Computed values

| Compound | Symmetry | Method | Result |
|---|---|---|---|
| TiTa2AlC2 | P63/mmc | r²SCAN | unscreened Drude plasma energy 3.87 eV; lowest bare plasma energy over all polarisations 2.33 eV; lowest plasmon frequency 22.18 eV; solar-weighted absorptance of an optically thick sample 48 %; visible transmittance T_vis at a film thickness of 10 nm 21 %; spectral width of the hyperbolic regime 0.02 eV |
| Ba3Mo2O8 | C2 | r²SCAN+U | electron effective mass along [010] 4.1 m_0; electron effective mass in a direction tilted 21 degrees from the c axis 5.8 m_0; CB effective mass me* at 21° from the a* direction 39 m_0 |